{"formula": "AlB2-type yttrium diboride", "xc": "r²SCAN", "formation energy [eV per atom]": -0.63}
{"formula": "HfNb₆Mo₂", "sg": "C2/m, no. 12", "case": "(310) facet", "xc": "r²SCAN", "remark": "on (310), O next to Hf and Nb, H to Mo and Nb", "energy of H2O's fragments side by side in r2SCAN [eV]": -3.13}
{"formula": "Ta₃Se₄", "sg": "P6₃/m, no. 176", "xc": "r2SCAN+rVV10", "share of the equilibrium shape on {0001} [%]": 0.0}
{"formula": "Pt₁₅AlSi₂₄", "sg": "P3m1, no. 156", "xc": "r²SCAN", "net magnetic moment [μB per atom]": 0.00}
{"formula": "ordered Rb₀.₅Na₀.₅OH", "sg": "I4/mcm, no. 140", "xc": "r2SCAN+rVV10", "density [g/cm³]": 3.09, "energy above competing phases [meV/atom]": 17, "cohesive energy [eV/atom]": 3.50}
{"formula": "La₂Cu₅Zn₁₂", "sg": "R3̄m, no. 166", "xc": "r2SCAN+rVV10", "net magnetic moment [μB per atom]": 0.00}
{"formula": "RuAsSe", "sg": "P2₁/c, no. 14", "experimental value": "density 8.11 g/cm³ (arsenopyrite type, 298 K, X-ray density)", "xc": "r²SCAN", "density [g/cm³]": 7.99, "energy above competing phases [meV/atom]": 60, "cohesive energy [eV/atom]": 4.38}
{"formula": "BaMgO₂", "sg": "P3₁21, no. 152", "xc": "G0W0 with the Bethe-Salpeter equation (from r2SCAN)", "energy of the lowest direct exciton by G0W0 and the Bethe-Salpeter equation [eV]": 5.05, "calculated binding energy of the exciton that the optical gap counts [eV]": 0.51}
{"formula": "Ag₂HgGeSe₄", "sg": "I4̄, no. 82", "xc": "the study of doping limits (r2SCAN+rVV10, against HSE06's band edges)", "p-type doping limit above the valence-band top [eV]": 0.27, "n-type doping limit below the conduction-band bottom [eV]": -0.074}
{"formula": "CeMgSn", "sg": "Pnma, no. 62", "xc": "PBEsol", "formation energy [eV per atom]": -0.42}
{"formula": "gadolinium zirconate", "sg": "Fd3̄m, no. 227", "xc": "r²SCAN", "volume [Å³ per atom]": 13.4}
{"formula": "Y₂AuZn₁₆", "sg": "R3m, no. 160", "case": "(011̄2) facet", "xc": "r²SCAN", "surface energy [J/m²]": 1.26}
{"formula": "Cu2SiSe3", "sg": "Cc", "experimental value": "density 5.15 g/cm³ (β, monoclinic)", "xc": "HSEsol", "calculated least direct gap [eV]": 1.52, "calculated band gap with spin-orbit coupling [eV]": 1.48, "density [g/cm³]": 5.35, "energy above competing phases [meV/atom]": -21}
{"formula": "CdBeO₂", "sg": "I4̄2d, no. 122", "xc": "G₀W₀@r2SCAN", "calculated excess of the least direct gap over the band gap by G0W0, before the exciton [eV]": 0.11}
{"formula": "AlB2-type uranium disilicide", "xc": "r²SCAN", "mean energy of a set of vacancies [eV]": 1.09}
{"formula": "Ba₂Sr₂As₂O", "sg": "I4/mmm, no. 139", "case": "(001) facet", "xc": "r²SCAN", "ionization potential [eV]": 2.64}